DFT results

hybrid DFT (HSE06) predicts that Ca3Al2Hf2SiO12 (I41/acd) has a theoretical band gap of 6.32 eV. r²SCAN, against HSE06's band edges gives a Sn atom occupying a Sb lattice site in GaSb3O6 (P-1) a defect's donor level, below the conduction-band bottom of 2.45 eV, a defect's acceptor level, above the valence-band top of 1.43 eV and a defect's deepest level, from the nearer band edge of 1.43 eV. r²SCAN+rVV10 gives La3YS6 (P21/m) a shear modulus of 38 GPa and a Young's modulus of 98 GPa. DFT (r2SCAN) predicts that Ag2ZnGeSe2S2 (C2) has an energy of formation of -0.44 eV per atom. DFT (r2SCAN) predicts that the (001) surface of Ti4MnCu3Cd2 (P4mm) (no spin) has a surface energy of 0.82 J/m². r²SCAN+rVV10 predicts that the (30-1) surface of Cd2Be3Se5 (C2) has a surface energy of 0.55 J/m². DFT (r2SCAN) gives BaSr2La9Cu6N12 (Amm2) a surface energy of the lowest termination of the easiest face of 0.52 J/m² and a work function of the lowest termination of the easiest face of 1.46 eV. the study of a defect (r²SCAN+rVV10, against HSE06's band edges) gives a H interstitial defect in In7AsP6 (Cmc21) a defect's formation energy in mid-gap, under the growth that favours it of 1.63 eV. DFT-PBEsol gives Ni3Ga2Al (Cmmm) a bulk modulus of 176 GPa. DFT (r2SCAN) predicts that LaNb3O6 (P63/mcm) has a net moment of 0.00 μB per atom. DFT (r2SCAN) predicts that BeSiAsP(22-3) surface (Cc) has a surface energy of 1.16 J/m². r²SCAN+U+rVV10 gives FeReO5 (C2/c) a shear modulus of 17 GPa and a Young's modulus of 43 GPa. DD-RSH-CAM with spin-orbit coupling predicts that CuZn2GaTe4 (I-42m) has a theoretical excess of the least direct gap over the band gap by DD-RSH-CAM of 0.06 eV. RPBE predicts that Pr2Ni17(0001) surface (P63/mmc) has an adsorption energy of C by RPBE of 1.59 eV, an adsorption energy of O by RPBE of -0.76 eV and an adsorption energy of C less that of O by RPBE of 2.36 eV. hybrid DFT (HSE06) gives LiCuBeSnS4 (I-4) a theoretical band gap of 2.34 eV. Experimentally, Mg0.5Zn0.5O (alloy) has a band gap of 4.5 eV (film, metastable solid solution). G0W0 with the Bethe-Salpeter equation (from r²SCAN) gives ordered Mg0.5Zn0.5O (Pna21) a theoretical optical gap by G0W0 and the Bethe-Salpeter equation of 4.39 eV, an energy of the lowest direct exciton by G0W0 and the Bethe-Salpeter equation of 4.39 eV and a theoretical binding energy of the exciton that the optical gap counts of 0.35 eV. DFT (r2SCAN) predicts that Cr3Se4 (Fd-3m) has a theoretical band gap of 0.00 eV. DFT (r2SCAN) predicts that HfTiW2C4 (P63mc) has a density of 12.42 g/cm³, an energy above competing phases of 45 meV/atom, a cohesive energy of 7.76 eV/atom and a states at Fermi level of 0.10 per eV per atom. hybrid DFT (HSE06) gives Cs7Zn12InSe16 (P1) a theoretical least direct gap of 2.68 eV and a theoretical band gap with spin-orbit coupling of 2.48 eV. DFT (r2SCAN) gives Ca3B2P4 (C2/c) a volume of 18.6 Å³ per atom. DFT (r2SCAN) predicts that CaZr3C2N2(01-18) surface (R-3m) (remark: on (01−18), nearest to Ca and N) has a barrier to splitting adsorbed NH3 in r2SCAN of 0.45 eV, a transition-state energy for splitting NH3 in r2SCAN of -0.26 eV and an energy of NH3's fragments side by side in r2SCAN of -0.92 eV. r²SCAN+rVV10 predicts that CsRbNi12In14 (R3m) has an energy of formation of -0.21 eV per atom. the study of adsorption in HSE06+D4 (starting from r²SCAN+rVV10's structures) gives TlSc3S5(100) surface (P21/m) an adsorption energy of CO by HSE06+D4 of -0.56 eV. DFT (r2SCAN) gives Sc8B8N3Cl (P-3m1) an energy of formation of -1.35 eV per atom.